Q: What does r²SCAN+rVV10 give for PdPt₄Te₈ [R3̄m, No. 166]?
A: The absorption of a small sphere in water (400 to 700 nm) is 21 μm²/μm³ and the absorption of a small sphere in water (700 to 1350 nm) is 4.8 μm²/μm³.

Task: estimate the r2SCAN meta-GGA result for YFe2Al [Pmma].
Answer: absorption of a small sphere in water (400 to 700 nm) 15 μm²/μm³ and absorption of a small sphere in water (700 to 1350 nm) 5.5 μm²/μm³

Task: estimate the r2SCAN meta-GGA result for Sc₄O₅ [I4/m, No. 87].
Answer: absorption of a small sphere in water (400 to 700 nm) 46 μm²/μm³ and absorption of a small sphere in water (700 to 1350 nm) 13 μm²/μm³

Q: What does r2SCAN meta-GGA give for Sc₆InGa₂ [Immm, No. 71]?
A: The absorption of a small sphere in water (400 to 700 nm) is 22 μm²/μm³ and the absorption of a small sphere in water (700 to 1350 nm) is 4.8 μm²/μm³.

Q: What does r2SCAN meta-GGA give for RhPd₅Sn₂ [Pbam, No. 55]?
A: The absorption of a small sphere in water (400 to 700 nm) is 13 μm²/μm³ and the absorption of a small sphere in water (700 to 1350 nm) is 2.7 μm²/μm³.

Task: estimate the r2SCAN meta-GGA result for BaMgAg₂ [R3m, No. 160].
Answer: absorption of a small sphere in water (400 to 700 nm) 45 μm²/μm³ and absorption of a small sphere in water (700 to 1350 nm) 5.4 μm²/μm³

Q: What does r2SCAN meta-GGA give for CaLaNi2Ga4 [Amm2]?
A: The absorption of a small sphere in water (400 to 700 nm) is 18 μm²/μm³ and the absorption of a small sphere in water (700 to 1350 nm) is 6.4 μm²/μm³.

Q: What does r2SCAN meta-GGA give for Pd4In [C2/m]?
A: The absorption of a small sphere in water (400 to 700 nm) is 21 μm²/μm³ and the absorption of a small sphere in water (700 to 1350 nm) is 4.4 μm²/μm³.